Calculated properties

r²SCAN gives tetragonal ZnPt4La2As3 in P-4m2 a reflectance at a wavelength of 450 nm of 45 %, a reflectance at a wavelength of 550 nm of 46 %, a reflectance at a wavelength of 633 nm of 47 % and a reflectance at a wavelength of 650 nm of 47 %.
r²SCAN gives monoclinic AlGa5 in P21/m a reflectance at a wavelength of 450 nm of 86 %, a reflectance at a wavelength of 550 nm of 85 %, a reflectance at a wavelength of 633 nm of 79 % and a reflectance at a wavelength of 650 nm of 78 %.
r²SCAN predicts that Pd4SnGe3 in Pm has a reflectance at a wavelength of 450 nm of 56 %, a reflectance at a wavelength of 550 nm of 58 %, a reflectance at a wavelength of 633 nm of 57 % and a reflectance at a wavelength of 650 nm of 57 %.
r²SCAN predicts that Mo2Ni9Zn in P4/mmm has a reflectance at a wavelength of 450 nm of 66 %, a reflectance at a wavelength of 550 nm of 67 %, a reflectance at a wavelength of 633 nm of 67 % and a reflectance at a wavelength of 650 nm of 67 %.
r²SCAN gives Ag4Te2Se in C2/m a reflectance at a wavelength of 450 nm of 35 %, a reflectance at a wavelength of 550 nm of 40 %, a reflectance at a wavelength of 633 nm of 41 % and a reflectance at a wavelength of 650 nm of 41 %.
r²SCAN predicts that TaNbWMn in F-43m has a reflectance at a wavelength of 450 nm of 61 %, a reflectance at a wavelength of 550 nm of 58 %, a reflectance at a wavelength of 633 nm of 54 % and a reflectance at a wavelength of 650 nm of 54 %.
r²SCAN predicts that tetragonal Pt5CrSb in P4/mmm has a reflectance at a wavelength of 450 nm of 64 %, a reflectance at a wavelength of 550 nm of 64 %, a reflectance at a wavelength of 633 nm of 62 % and a reflectance at a wavelength of 650 nm of 62 %.
r²SCAN gives monoclinic Pd8P2Te in C2/m a reflectance at a wavelength of 450 nm of 46 %, a reflectance at a wavelength of 550 nm of 49 %, a reflectance at a wavelength of 633 nm of 57 % and a reflectance at a wavelength of 650 nm of 58 %.
r²SCAN predicts that cubic GaInAu in F-43m has a reflectance at a wavelength of 450 nm of 80 %, a reflectance at a wavelength of 550 nm of 70 %, a reflectance at a wavelength of 633 nm of 61 % and a reflectance at a wavelength of 650 nm of 59 %.
r²SCAN predicts that hexagonal Ti6SiTe2 in P-62m has a reflectance at a wavelength of 450 nm of 46 %, a reflectance at a wavelength of 550 nm of 56 %, a reflectance at a wavelength of 633 nm of 58 % and a reflectance at a wavelength of 650 nm of 58 %.
r²SCAN predicts that Sr3Pd4In4 in Immm has a reflectance at a wavelength of 450 nm of 42 %, a reflectance at a wavelength of 550 nm of 53 %, a reflectance at a wavelength of 633 nm of 63 % and a reflectance at a wavelength of 650 nm of 65 %.
r²SCAN gives Cr2AsSe in P-6m2 a reflectance at a wavelength of 450 nm of 34 %, a reflectance at a wavelength of 550 nm of 35 %, a reflectance at a wavelength of 633 nm of 33 % and a reflectance at a wavelength of 650 nm of 34 %.
r²SCAN gives rhombohedral Al2ZnCu4Sc in R-3m a reflectance at a wavelength of 450 nm of 53 %, a reflectance at a wavelength of 550 nm of 52 %, a reflectance at a wavelength of 633 nm of 57 % and a reflectance at a wavelength of 650 nm of 57 %.
r²SCAN predicts that tetragonal Al9Cu2Ba in I41/amd has a reflectance at a wavelength of 450 nm of 72 %, a reflectance at a wavelength of 550 nm of 75 %, a reflectance at a wavelength of 633 nm of 78 % and a reflectance at a wavelength of 650 nm of 78 %.
r²SCAN predicts that tetragonal AgZr2Y in P4mm has a reflectance at a wavelength of 450 nm of 53 %, a reflectance at a wavelength of 550 nm of 58 %, a reflectance at a wavelength of 633 nm of 64 % and a reflectance at a wavelength of 650 nm of 65 %.
r²SCAN predicts that monoclinic NiGeSe in P21/c has a reflectance at a wavelength of 450 nm of 56 %, a reflectance at a wavelength of 550 nm of 55 %, a reflectance at a wavelength of 633 nm of 55 % and a reflectance at a wavelength of 650 nm of 55 %.
r²SCAN predicts that cubic Ga2Ir3La5 in I213 has a reflectance at a wavelength of 450 nm of 50 %, a reflectance at a wavelength of 550 nm of 46 %, a reflectance at a wavelength of 633 nm of 46 % and a reflectance at a wavelength of 650 nm of 47 %.
r²SCAN predicts that Ir2InSi in P2/m has a reflectance at a wavelength of 450 nm of 46 %, a reflectance at a wavelength of 550 nm of 45 %, a reflectance at a wavelength of 633 nm of 43 % and a reflectance at a wavelength of 650 nm of 43 %.
r²SCAN gives tetragonal AuPd2Ca3 in P4/mmm a reflectance at a wavelength of 450 nm of 53 %, a reflectance at a wavelength of 550 nm of 60 %, a reflectance at a wavelength of 633 nm of 73 % and a reflectance at a wavelength of 650 nm of 76 %.
r²SCAN gives monoclinic Zn5Pd2Ba5 in C2/m a reflectance at a wavelength of 450 nm of 46 %, a reflectance at a wavelength of 550 nm of 56 %, a reflectance at a wavelength of 633 nm of 64 % and a reflectance at a wavelength of 650 nm of 64 %.
r²SCAN predicts that orthorhombic AuCu3 in Pmmn has a reflectance at a wavelength of 450 nm of 59 %, a reflectance at a wavelength of 550 nm of 67 %, a reflectance at a wavelength of 633 nm of 68 % and a reflectance at a wavelength of 650 nm of 68 %.
r2SCAN+rVV10 gives tetragonal BiGa4Sb2Te in I-42m a reflectance at a wavelength of 450 nm of 43 %, a reflectance at a wavelength of 550 nm of 38 %, a reflectance at a wavelength of 633 nm of 34 % and a reflectance at a wavelength of 650 nm of 34 %.
r²SCAN gives tetragonal Ga3ZnMg4Ba2 in P-4m2 a reflectance at a wavelength of 450 nm of 51 %, a reflectance at a wavelength of 550 nm of 47 %, a reflectance at a wavelength of 633 nm of 48 % and a reflectance at a wavelength of 650 nm of 51 %.
r²SCAN gives Ca3IrIn3Sn2 in P-62m a reflectance at a wavelength of 450 nm of 45 %, a reflectance at a wavelength of 550 nm of 56 %, a reflectance at a wavelength of 633 nm of 55 % and a reflectance at a wavelength of 650 nm of 54 %.
r²SCAN predicts that orthorhombic Ga2PdMgCa in Imm2 has a reflectance at a wavelength of 450 nm of 55 %, a reflectance at a wavelength of 550 nm of 60 %, a reflectance at a wavelength of 633 nm of 64 % and a reflectance at a wavelength of 650 nm of 65 %.
r²SCAN gives TaCoGa in P-6m2 a reflectance at a wavelength of 450 nm of 55 %, a reflectance at a wavelength of 550 nm of 52 %, a reflectance at a wavelength of 633 nm of 52 % and a reflectance at a wavelength of 650 nm of 51 %.
r²SCAN predicts that monoclinic BiTiZr4 in C2/c has a reflectance at a wavelength of 450 nm of 51 %, a reflectance at a wavelength of 550 nm of 55 %, a reflectance at a wavelength of 633 nm of 57 % and a reflectance at a wavelength of 650 nm of 57 %.
r²SCAN gives orthorhombic IrCoCrMo in Pmmm a reflectance at a wavelength of 450 nm of 66 %, a reflectance at a wavelength of 550 nm of 66 %, a reflectance at a wavelength of 633 nm of 64 % and a reflectance at a wavelength of 650 nm of 64 %.
r²SCAN predicts that monoclinic PtTi2Si2 in C2/m has a reflectance at a wavelength of 450 nm of 47 %, a reflectance at a wavelength of 550 nm of 50 %, a reflectance at a wavelength of 633 nm of 53 % and a reflectance at a wavelength of 650 nm of 53 %.
r²SCAN gives cubic AuPd6Te in Fm-3m a reflectance at a wavelength of 450 nm of 56 %, a reflectance at a wavelength of 550 nm of 59 %, a reflectance at a wavelength of 633 nm of 61 % and a reflectance at a wavelength of 650 nm of 61 %.
r2SCAN+rVV10 predicts that orthorhombic NiNb2S5 in Cmcm has a reflectance at a wavelength of 450 nm of 40 %, a reflectance at a wavelength of 550 nm of 40 %, a reflectance at a wavelength of 633 nm of 43 % and a reflectance at a wavelength of 650 nm of 43 %.
r²SCAN predicts that monoclinic Au5Ca4Si2 in P2/m has a reflectance at a wavelength of 450 nm of 44 %, a reflectance at a wavelength of 550 nm of 53 %, a reflectance at a wavelength of 633 nm of 56 % and a reflectance at a wavelength of 650 nm of 55 %.